Simulation summary

Q: What does r2SCAN+rVV10 give for the band of the bend of SiH bonded to three Si (2 modes per cell) at the reacting site before the step BH3(g) + H* → BH2* + H2(g) (at a surface Ge atom next to Si) on H-covered Si(001)-2×1 (2.4 nm² cell)?
A: The harmonic vibrational frequency (intensity-weighted average) is 619 cm⁻¹ and the harmonic frequency with H replaced by D is 459 cm⁻¹.

Task: estimate the r2SCAN+rVV10 result for a gain peak (mostly the antisymmetric deformation of CH3 bonded to Si) in the infrared difference spectrum (after less before, reacting groups only, field normal to the surface, 20 cm-1 line width) of the step O-H* + SiMe3Cl → O-SiMe2Cl* + CH4 on amorphous SiO2 surface model (OH coverage = 4.1 nm⁻²) (slab model with a cell area of 1.5 nm²) (remark: such values missed their lab check in r2SCAN+rVV10; one small patch, and a learned potential made the glass; the product may have lower forms).
Answer: wave number (harmonic) 1439 cm⁻¹